DFT results

We ran r²SCAN on intermetallic La₂CuAu (Amm2) (in the unit cell of La₂PtAu) and found that its average nearest-neighbor distance is 3.013 Å and its mean Cu-site bond distance (CN = 9) is 3.100 Å.

We ran GGA-PBEsol on intermetallic TiTaNb₂ (F-43m) and found that its E_form is 0.04 eV atom⁻¹.

We ran GGA-PBEsol on intermetallic TiTa₅Pt₂ (P-4m2) (remark: without LO-TO splitting) and found that its top zone-centre optical mode is 343 1/cm.

We ran HSE on intermetallic In₂Al (I4/mcm) and found that its average volume per atom is 23.7 A^3/atom.

We ran OFR2 on intermetallic NbIr₇ (Fm-3m) (in the unit cell of ZrIr₇) and found that its density of states within about 0.2 eV of the Fermi energy is 0.826 states/eV per atom.

We ran PET-MAD-S 1.6 (machine-learned potential) on KNaZrCl6 (I-4) and found that its frequency of the highest optical mode at Γ in the computed cell is 324.9 1/cm.

We ran LDA on Zr4GaN2S (P-6m2) and found that its density of states within about 0.2 eV of the Fermi energy is 0.377 states/eV per atom.

When Hg₃Cd₄S₆Se (R3m) is calculated with Stillinger-Weber (force field), the average volume per atom is 25.4 A^3/atom.